{"formula": "KCo2As2", "sg": "I4/mmm, No. 139", "xc": "PBEsol", "logarithmic average phonon frequency ω_log [meV]": 16.4, "twice the first moment of the Eliashberg function α²F(ω) [meV²]": 87}
{"formula": "Nb2MoOs", "sg": "Fm-3m, No. 225", "xc": "isotropic Eliashberg theory in PBEsol", "isotropic Migdal–Eliashberg critical temperature [K]": 0.0}
{"formula": "RbNaTiO3", "sg": "C2/c", "xc": "HSE06", "calculated lowest direct bandgap [eV]": 5.40}
{"formula": "Li2AgAs", "sg": "Cmcm, No. 63", "xc": "r2SCAN+rVV10", "remark": "without LO-TO splitting", "highest Γ-point phonon frequency [1/cm]": 392}
{"formula": "ZnF2", "sg": "Pnma, No. 62", "case": "NM calculation", "xc": "r2SCAN", "formation energy per atom [eV atom⁻¹]": -2.55, "experimental value": "ZnF2 (P42/mnm): formation enthalpy -764.4 kJ/mol (298 K, fluorine bomb calorimetry)"}
{"formula": "cubic CsSnBr3", "sg": "Pm-3m", "xc": "evGW0 from PBE", "minimum direct band gap (evGW0) [eV]": 1.00}
{"formula": "Cs3H(SH)2", "sg": "C2", "xc": "the Bethe-Salpeter equation (on r2SCAN's bands)", "BSE-calculated electron–hole binding energy of the lowest-lying spin-singlet exciton [eV]": 0.964, "energy of the first bright exciton relative to the lowest singlet exciton [meV]": 0.000, "energy spacing from the lowest singlet exciton (S1) to the first nondark one [meV]": 0.000, "total oscillator strength of the first bright excitonic transition [per nm³]": 1.17, "f_osc (first bright exciton, optimal polarization) [per nm³]": 3.5, "exciton singlet–triplet splitting [meV]": 452.1}
{"formula": "K2PtAs2", "sg": "Cmcm", "xc": "r2SCAN+rVV10", "decomposition energy (negative if stable) [meV/atom]": 14}
{"formula": "Sr2CoH6I", "sg": "R3m, No. 160", "xc": "r2SCAN+rVV10", "magnetic moment [μB per atom]": 0.00}
{"formula": "LiYSe2", "sg": "R-3m, No. 166", "xc": "r2SCAN+rVV10", "frequency of the softest optical mode at the Brillouin-zone center [1/cm]": 131, "maximum phonon frequency ω_max at Γ (with NAC) [1/cm]": 320}
{"formula": "Sr2SnSeS3", "sg": "Ama2, No. 40", "xc": "r2SCAN+rVV10", "formation energy per atom [eV atom⁻¹]": -1.62}
{"formula": "BaNi2P2", "sg": "I4/mmm, No. 139", "xc": "r2SCAN+rVV10", "volume [Å³ per atom]": 18.1}